DFT results

Co(PF₂)(PF₃)* fragmentation step giving Co(PF₂)* + PF₃* on a CoAl(110) slab with an Al/Co mixed termination / rev-vdW-DF2 (remark: the saddle has no imaginary mode on a rigid slab; an earlier saddle may be higher) / Co–F distance in the transition state, breaking bond 2.26 Å / q_ads(TS), net Bader charge -0.57 e / E_ZPE(TS) − E_ZPE(IS) -0.03 eV